compound & system & method & remark & result \\
\hline
InGaZnO4 quenched into the amorphous state at 270 K ps⁻¹ & O atom (neighbours Ga at 1.86 Å (which has 4 O), In at 2.11 Å (3 O), In at 2.22 Å (5 O); 4.03 Å from the defect) at an O vacancy holding one H (charge 0; as H on metal; the missing O was bonded to 2 In and 1 Ga; nearest metals In at 2.0 Å, In at 2.1 Å, Ga at 2.2 Å, Ga at 3.4 Å and In at 3.5 Å) & DFT-r2SCAN & a learned potential made the glass; the structure isn't a minimum in HSE06; this form is never the stable one in HSE06 & s-orbital spin population in the atom's PAW sphere 0.004 electrons; np↑ − np↓ within the atomic PAW sphere 0.047 electrons \\
In-Ga-Zn oxide (amorphous, 4:2:3 metal atomic ratio) & In atom (neighbours O at 2.06, 2.07, 2.10, 2.15 and 2.34 Å; nearest metal Ga at 2.97 Å; 4.13 Å from the defect) at an O vacancy with one H 3.1 Å away (charge 0; as H on metal; the missing O was bonded to 1 In, 1 Ga and 2 Zn; the metals nearest to the vacant site are Zn at 1.9 Å, In at 2.2 Å, In at 2.4 Å, Ga at 2.7 Å and Ga at 3.4 Å) & DFT-r2SCAN & a learned potential made the glass; it may ionize in a larger cell; this form is never the stable one in HSE06 & s-orbital spin population in the atom's PAW sphere 0.004 electrons; np↑ − np↓ within the atomic PAW sphere 0.002 electrons; d-projected spin population within the atomic PAW sphere 0.001 electrons \\